crystal  space group  case  method  remark  result  expt.
rhombohedral GaInO6Sc2  #146  +3% shear, axes [0001] and [11-20]  GGA-PBEsol  -  electron effective mass 0.47 m_e  -
MgGa2As2  R-3m  -  r²SCAN  -  calculated band gap 0.0 eV  -
Fe2PtPdNi8  P2/m  +2% biaxial strain in the (001) plane  GGA-PBE  -  magnetic moment 1.0 μB/atom  -
tetragonal ordered W0.5Mo0.5Se3  #99  -  rSCAN  doubtful  density of states within about 0.2 eV of the Fermi level 0.310 states/eV per atom  -
orthorhombic ordered Zr0.75Ti0.25O2  #38  -  r²SCAN  doubtful  electron effective mass 2.48 m_e  -
SiC  P-6m2  -  GGA-PBEsol  -  density 3.699 g/cm³; mean distance to the nearest neighbour 2.084 Å; lattice constant a 2.848 Å; lattice constant c 2.562 Å; shortest distance from Si to another atom 2.084 Å  SiC (4-layer polytype, P63mc): density = 3.21 g/cm³ (ceramic, sintered, mixed 4H/6H, powder with 0.6 wt% O)
rhombohedral ordered Hf0.5Zr0.5O2  #166  -  GGA-PBE  -  lattice constant a 3.611 Å; lattice constant c 17.69 Å; density 8.322 g/cm³; mean distance to the nearest neighbour 2.207 Å  -
1T-HfSe2  #164  biaxial ε∥ = -3%, (0001) plane  DFT-LDA  -  lowest optical phonon at the zone centre (negative if imaginary) 116.6 cm⁻¹  -
ordered In0.5Ga0.5Se  -  ultrathin sheet, uniaxially strained by +3.2% along a shortest lattice vector  GGA-PBEsol  -  calculated band gap 1.1 eV  -
Co4GaGe3  R3  -2% biaxial strain in the (11-20) plane  GGA-PBEsol  doubtful  energy relative to the unstrained cell 10.03 meV/atom  -
tetragonal ordered AlP0.8As0.2  #82  -  r²SCAN  -  volume 21 Å³/atom  -
TiFeO3  R3c  -  r²SCAN+rVV10  -  largest spin moment on one atom 3.750 μB  TiFeO3 (R-3): ordered moment = 4 μB (for Fe, approximate, neutron diffraction)
monoclinic AlAs6GaIn4  #8  -  DFT-LDA  -  formation energy -0.3 eV/atom  -
monoclinic Co2O4PdPt  #12  biaxial ε∥ = -1%, (010) plane  DFT-LDA  -  calculated band gap 0.0 eV  -
CsCuCoF6  Imma  -  PBE+U  -  calculated gap between filled and empty bands at the mesh's k-points, which can be wider than the band gap (0 if under 0.1 eV) 0.00 eV  -
tetragonal ordered In0.5Al0.5P  #115  -  SevenNet-l3i5 (machine-learned potential)  -  energy relative to the R3m order -22.20 meV/atom  -